First-principles data

At the r2SCAN + spin-orbit coupling level, La2Bi2Ti3O12 (Fmm2) shows a valence-band spin splitting of 6 meV, a VB spin-splitting coefficient α of 0.06 eV Å and a spin splitting ΔCB of 0.00 meV.
According to r2SCAN + spin-orbit coupling, PbPdSi(P2O7)2 (No. 11) has a valence-band spin splitting of 0.00 meV, a VB spin-splitting coefficient α of 0.00 eV Å, a spin splitting ΔCB of 0.00 meV and a linear spin-splitting coefficient of the conduction band of 0.00 eV Å.
According to r2SCAN + spin-orbit coupling, YHfCoAs2 (P63mc) has a valence-band spin splitting of 31 meV and a spin splitting ΔCB of 54 meV.
At the r2SCAN + spin-orbit coupling level, Rb3OF (No. 15) shows a valence-band spin splitting of 0.00 meV, a VB spin-splitting coefficient α of 0.00 eV Å, a spin splitting ΔCB of 0.00 meV and a linear spin-splitting coefficient of the conduction band of 0.00 eV Å.
According to r2SCAN + spin-orbit coupling, Y2Zr2O5Se2 (No. 139) has a valence-band spin splitting of 0.00 meV, a VB spin-splitting coefficient α of 0.00 eV Å, a spin splitting ΔCB of 0.00 meV and a linear spin-splitting coefficient of the conduction band of 0.00 eV Å.
At the r2SCAN + spin-orbit coupling level, SrCa2P2 (No. 164) shows a valence-band spin splitting of 0.00 meV, a VB spin-splitting coefficient α of 0.00 eV Å, a spin splitting ΔCB of 0.00 meV and a linear spin-splitting coefficient of the conduction band of 0.00 eV Å.
At the r2SCAN + spin-orbit coupling level, Fr2KLaF6 (No. 225) shows a valence-band spin splitting of 0.00 meV, a VB spin-splitting coefficient α of 0.00 eV Å, a spin splitting ΔCB of 0.00 meV and a linear spin-splitting coefficient of the conduction band of 0.00 eV Å.
According to r2SCAN + spin-orbit coupling, CaHg3F8 (No. 221) has a valence-band spin splitting of 0.00 meV, a VB spin-splitting coefficient α of 0.00 eV Å, a spin splitting ΔCB of 0.00 meV and a linear spin-splitting coefficient of the conduction band of 0.00 eV Å.